PdTiZn2 in #216
functional: SCAN+rVV10
mean atomic volume: 14.1 Å³/atom